| crystal | space group | system | method | remark | result | expt. |
|---|---|---|---|---|---|---|
| ScAuAg | - | (110) slab, around 7 Å in thickness | DFT (PBEsol) | - | density of states within about 0.2 eV of the Fermi energy 0.719 states/eV per atom | - |
| La2Rh3AlSi4 | P-4m2, tetragonal | neutral Si-site vacancy (VSi) (site 2 of 3), 30 atoms per supercell, pure elements as reference | PET-MAD-S 1.6 (machine-learned potential) | - | E_form 1.62 eV | - |
| Li2MgTiO4 | I-4m2, tetragonal | neutral O-site vacancy (VO) (6-fold site), supercell size: 40 atoms | r2SCAN+D3(BJ) | - | net spin magnetic moment per cell 2 Bohr magnetons; largest local magnetic moment (spin contribution) 0.213 Bohr magnetons | - |
| TaTe3 | P2_1/m, monoclinic | 2D form, 1L | r2SCAN+D3(BJ) | - | enthalpy of formation -0.25 eV per atom | - |
| ZrTi2SnSe8 | P2/m, monoclinic | 2D form, 2L | r2SCAN+D3(BJ) | - | cleaving energy 0.38 J/m2 | - |
| Ca2MnBiO6 | C2/m, monoclinic | - | DFT (PBEsol) | not the ground state | volume 12.3 Å^3/atom | - |
| CdZn2S3(11-20) | R3m, rhombohedral | film 7.8 angstroms in thickness | DFT (r2SCAN) | - | electron affinity χ 3.68 eV | - |
| YAgPd6O8 | Pm-3 | neutral O vacancy, 32-atom cell, from the pure elements | optB88-vdW | doubtful: it includes the strain energy of another functional's geometry | E_form 2.84 eV | - |
| cobalt metal | P6/mmm, hexagonal | - | PBEsol+SOC | - | density of states within about 0.2 eV of the Fermi energy 0.740 states/eV per atom; largest local magnetic moment (spin contribution) 1.639 Bohr magnetons; magnitude of the largest atomic orbital magnetic moment 0.057 Bohr magnetons | Co (phase not stated): ordered moment 1.71 μB (for Co, net of 3d and 4s parts, neutron diffraction) |
| Ta2GaC | R3m, rhombohedral | - | rSCAN | doubtful: it includes the strain energy of another functional's geometry | enthalpy of formation -0.63 eV per atom | - |
| TlIn4I5(100) | Immm, orthorhombic | film 7.2 angstroms in thickness | WC | - | electron affinity χ 3.34 eV | - |
| TiW2NbSe8 | P-6m2, hexagonal | Sb atom occupying a W lattice site (SbW), site fraction 1/8 | GFN1-xTB (tight binding) | doubtful: the cells may differ in a second way, such as a distortion that only some of them made, so their differences needn't come from the stated change | density of states within about 0.4 eV of the Fermi energy 0.662 states/eV per atom | - |